First-principles data

According to hybrid DFT (HSE06), extra H atom at an interstitial site near the amorphous Al2O3/amorphous SiO2 interface (0.3 Å deep in the amorphous SiO2 measured from interface #2, number of bonds: 1 to O for charge +1 e, 1 to Al for charge -1 e) (remark: one site in one model; a metastable level; the H stays a proton, with its electrons on the stack's own atoms; this method missed its lab check; includes rebonding) has a vertical level above valence band of amorphous Al2O3 (charge 0 to +1) of 0.99 eV, a relaxation energy after the vertical transition (charge 0 to +1) of 4.25 eV and a mass-weighted displacement ΔQ between the charge states (+1/0) of 14.2 amu^½ Å.